Computed values

1. Y5GaSe5 in C2/m: r2SCAN+rVV10 formation energy per atom -1.91 eV per atom
2. Cs2Ba(SeO3)2 in R-3m: r²SCAN energy spacing of the two uppermost valence bands 0.12 eV